Within r2SCAN, PdTa2 (P4/nmm, no. 129) (at 2 GPa) is found to have an electronic density of states near the Fermi level (within about 0.2 eV) of 0.776 states/eV per atom.

GaHfAs (P4/nmm, no. 129) was studied in HSE06, where its electronic density of states near the Fermi level (within about 0.2 eV) equals 0.493 states/eV per atom.

La4SnGe3 (Cm) (-3% biaxial strain in the (010) plane) was studied in WC, where its electronic density of states near the Fermi level (within about 0.2 eV) equals 0.956 states/eV per atom.

YZrCu2Ge2 (P-6m2) was studied in r2SCAN+SOC, where its electronic density of states near the Fermi level (within about 0.2 eV) equals 0.398 states/eV per atom.

CaMgIn (P4/nmm) was studied in r2SCAN+SOC, where its electronic density of states near the Fermi level (within about 0.2 eV) equals 0.409 states/eV per atom.

ZrTi (I4/mmm, no. 139) was studied in SG4, where its electronic density of states near the Fermi level (within about 0.2 eV) equals 1.520 states/eV per atom.

Within PBEsol, ZnAgCa4 (P4/mmm, no. 123) is found to have an electronic density of states near the Fermi level (within about 0.2 eV) of 0.929 states/eV per atom, a polycrystalline shear modulus in the Voigt-Reuss-Hill approximation of 16.36 GPa, a modulus of elasticity (Hill average) of 41.03 GPa, a C11 of 52.92 GPa, a C12 of 15.71 GPa and a C13 of 17.42 GPa.

Within optB88-vdW, Ca2Ag (I4/mcm) is found to have an electronic density of states near the Fermi level (within about 0.2 eV) of 0.791 states/eV per atom.

Y3MgS (Pm-3m, no. 221) was studied in LDA, where its electronic density of states near the Fermi level (within about 0.2 eV) equals 0.870 states/eV per atom.

Within TM, VCa2O4 (I4/mmm, no. 139) (constrained to the Sr2VO4 lattice) is found to have an electronic density of states near the Fermi level (within about 0.2 eV) of 0.320 states/eV per atom, a degree of spin polarisation around E_F of 91.48 % and a largest local spin magnetic moment μ_spin of 0.938 μB.

Within PBEsol, TaHfInC (P-6m2) (on the lattice of TaNbInC) is found to have an electronic density of states near the Fermi level (within about 0.2 eV) of 0.292 states/eV per atom.

RuMgTe (F-43m, no. 216) was studied in PBEsol, where its electronic density of states near the Fermi level (within about 0.2 eV) equals 1.005 states/eV per atom, its Fermi velocity averaged over the Fermi surface equals 4.209 10⁵ m/s, its polycrystalline shear modulus in the Voigt-Reuss-Hill approximation equals 22.25 GPa, its modulus of elasticity (Hill average) equals 62.34 GPa, its C11 equals 138.7 GPa and its C12 equals 87.80 GPa.

TiAg2 (P6/mmm) was studied in BEEF-vdW, where its electronic density of states near the Fermi level (within about 0.2 eV) equals 0.974 states/eV per atom, its Fermi velocity averaged over the Fermi surface equals 3.380 10⁵ m/s, its polycrystalline shear modulus in the Voigt-Reuss-Hill approximation equals 32.17 GPa, its modulus of elasticity (Hill average) equals 86.84 GPa, its C11 equals 158.7 GPa and its C12 equals 89.66 GPa.

AuAgIn3Sn (Pmm2) (at 3 GPa) was studied in r2SCAN+SOC, where its electronic density of states near the Fermi level (within about 0.2 eV) equals 0.341 states/eV per atom.

Within r2SCAN, cobalt distannide (CoSn2) (Fm-3m, no. 225) (+1% (001) biaxial strain) is found to have an electronic density of states near the Fermi level (within about 0.2 eV) of 0.566 states/eV per atom, a Fermi velocity averaged over the Fermi surface of 5.799 10⁵ m/s, a strain energy E_s of 2.296 meV atom⁻¹ and a half-trace of the in-plane stress tensor (compression negative) of 1.890 GPa.

IrTiSi (P-62m, no. 189) was studied in HSE06, where its electronic density of states near the Fermi level (within about 0.2 eV) equals 0.358 states/eV per atom.

Within PBEsol+SOC, CuLaSi2 (R-3m, no. 166) is found to have an electronic density of states near the Fermi level (within about 0.2 eV) of 0.302 states/eV per atom and a Fermi velocity averaged over the Fermi surface of 4.939 10⁵ m/s.

Within PBEsol, W2V (P-3m1, no. 164) is found to have an electronic density of states near the Fermi level (within about 0.2 eV) of 0.497 states/eV per atom, a Fermi velocity averaged over the Fermi surface of 6.387 10⁵ m/s, a polycrystalline shear modulus in the Voigt-Reuss-Hill approximation of 117.3 GPa, a modulus of elasticity (Hill average) of 309.2 GPa, a C11 of 427.3 GPa and a C12 of 198.1 GPa.

Within OFR2, YRuIr (Imma) (-1.5% biaxial strain in the (001) plane) is found to have an electronic density of states near the Fermi level (within about 0.2 eV) of 0.939 states/eV per atom.

Within r2SCAN, NbPt4 (I4/m) is found to have an electronic density of states near the Fermi level (within about 0.2 eV) of 0.958 states/eV per atom.

AlWS4 (Cmmm, no. 65) (sheared by +3.6% between the [100] and [001] axes) was studied in r2SCAN, where its electronic density of states near the Fermi level (within about 0.2 eV) equals 0.572 states/eV per atom, its strain energy E_s equals 5.276 meV atom⁻¹ and its σ_shear equals 2.458 GPa.

Pd2Hf (Immm, no. 71) (constrained to the TaPd2 lattice) was studied in r2SCAN+rVV10+SOC, where its electronic density of states near the Fermi level (within about 0.2 eV) equals 0.499 states/eV per atom and its Fermi velocity averaged over the Fermi surface equals 5.022 10⁵ m/s.

CaLaAuGa (F-43m) was studied in HSE06, where its electronic density of states near the Fermi level (within about 0.2 eV) equals 0.510 states/eV per atom, its Fermi velocity averaged over the Fermi surface equals 5.928 10⁵ m/s, its polycrystalline shear modulus in the Voigt-Reuss-Hill approximation equals 23.66 GPa, its modulus of elasticity (Hill average) equals 62.05 GPa, its C11 equals 74.54 GPa and its C12 equals 44.94 GPa.

ZnPtAgTa (I-4m2, no. 119) (constrained to the TaRhPtZn lattice) was studied in HSE06, where its electronic density of states near the Fermi level (within about 0.2 eV) equals 0.169 states/eV per atom and its Fermi velocity averaged over the Fermi surface equals 3.811 10⁵ m/s.